Computed values

compound  symmetry  method  remark  energy of formation [eV/atom]
Co₆Pd₅Mn  Cmmm  PBEsol  -  0.10
Y₂SSe₂  R3m  r²SCAN+D3(BJ)  -  -2.23
AlSc₄Mg₃  P4/mmm  r2SCAN  -  -0.17
Zn₄ScHf  P6₃mc  PBEsol  -  -0.28
ZrYGe  P4/nmm  MACE-MPA-0 (machine-learned potential)  -  -0.73
Ca₄SrBaP₂Sb₂  I4mm  PET-OMAD-S+D3(BJ) (machine-learned potential)  -  -1.00
PbGe₂SSe₂  Imm2  PBEsol  -  -0.31
GaInPAs  Pmm2  PET-OMAD-S (machine-learned potential)  -  -0.25
CdNbI₄  C2/m  r²SCAN+D3(BJ)  doubtful: the cells may be in different spin or electronic states, so their differences needn't come from the stated change  -0.65
NiMn₂Ta₃  Cmmm  RPA@r²SCAN  -  -0.16
Cu₂CaO₃  Cmmm  RPA@r²SCAN  -  -1.49
HgCd₄S₂Te₃  Cm  MACE-MPA-0 (machine-learned potential)  -  -0.45
NiAg₂GeSe₄  Pmn2₁  HSE06  doubtful: it relaxed to a cell whose proportions differ from the given one's by over 8%  -0.19
Ag₃Ti  P4/nmm  r2SCAN  -  -0.03
Ac2HfN2O2  I4/mmm  r2SCAN  -  -2.67
Yb₄SiSe₃  P2/c  HSE06  doubtful: it includes the strain energy of another functional's geometry  -1.50
SnGa₂Pd₃Sr₃  Ima2  optB88-vdW  doubtful: it includes the strain energy of another functional's geometry  -0.63
SnSi₂  Pm  r2SCAN  -  0.15
PtCoTi₂Si₂  R3m  SevenNet-0 (machine-learned potential)  doubtful: it relaxed to a cell whose proportions differ from the given one's by over 8%  -0.66
SnTl₃Ag₂Zr₂  Fmmm  vdW-DF-cx  doubtful: it includes the strain energy of another functional's geometry  -0.14
Al₄FeCo₃  P4/mmm  PBEsol  -  -0.57
VTiHfN₄  Cmc2₁  PET-OMat-S (machine-learned potential)  -  -1.37
Ti2Cu4Ni2B  I4/mmm  r2SCAN  -  -0.01
TaHfBa₂O₆  P4/mmm  PBEsol  -  -3.26